Compound  Space group  Case  lab value  Functional  Result
Al4C2SSe  I-4  -  -  PBEsol  long-wavelength refractive index (mean over directions) 2.662
Ag4TiSe4  I-42m  -  -  PBEsol  long-wavelength refractive index (mean over directions) 3.021
LiLuOS  P4/nmm  -  -  PBEsol  long-wavelength refractive index (mean over directions) 2.320; birefringence (extraordinary less ordinary index) -0.125
CsLaO₂ (cesium lanthanum oxide)  R3m  -  -  PBEsol  long-wavelength refractive index (mean over directions) 2.058; birefringence (extraordinary less ordinary index) -0.061
SrMg2PAs  P3m1  -  -  PBEsol  long-wavelength refractive index (mean over directions) 2.906
cubic AlP  -  -1.5% biaxial strain in the (111) plane  unstrained AlP (zincblende, F-43m): refractive index 3 (at 500 nm)  r2SCAN  long-wavelength refractive index (mean over directions) 2.705; birefringence (extraordinary less ordinary index) 0.022
HfSnGe₂O₈  I4̄  -  -  PBEsol  long-wavelength refractive index (mean over directions) 2.219; birefringence (extraordinary less ordinary index) -0.051
YLuGe₂O₇  C2  -  -  r2SCAN+D3(BJ)  long-wavelength refractive index (mean over directions) 1.823